DFT results

At the RPBE//rev-vdW-DF2 level, the reaction CHCCCH* → CHCCC* + H* on Mo(321) shows a barrier height from the adsorbed reactant to the transition state of 0.87 eV and a transition-state energy referenced to the vapor-phase reactant of -3.62 eV.
At the DD-PBE0 on HSE06 geometries level, the Al–Cu complex (Al_Si–Cuᵢ) in alpha-quartz SiO₂ (charge +1, spin 1/2, about C1 symmetry, nucleus: Si with 4 O at 1.59 to 1.64 Å, 2.8 Å from the atom with the most spin) shows a spin density integrated over the atom's Voronoi cell of 0.001 electrons.
At the PBEsol (partly with r2SCAN force constants) + T-matrix and Boltzmann transport level, a N substitutional on O in wurtzite BeO (charge -1, no free-carrier scattering, 1e20 defects/cm³, averaged over directions) (remark: the same calculation in r2SCAN missed its lab check on dopants that give free carriers; the defect's scattering is probably a little low; the change in the bonds probably reaches beyond the atoms calculated) shows a thermal conductivity (lattice part, 200 K) of 597 W/m-K, a thermal conductivity (lattice part, 400 K) of 220 W/m-K and a thermal conductivity (lattice part, 600 K) of 133 W/m-K.
According to harmonic transition-state theory on RPBE//rev-vdW-DF2, splitting of chemisorbed PF₂ into adsorbed PF and a fluorine adatom on Si-terminated NiSi₂(111) has a log10 kf(200 °C) in s⁻¹ of 4.2, a log10 kf(300 °C) in s⁻¹ of 5.6, a log10 kf(400 °C) in s⁻¹ of 6.6 and a log₁₀(k_−1/s⁻¹), reverse step, per site with θ = 1 for each reacting adsorbate, T = 300 °C of -2.1.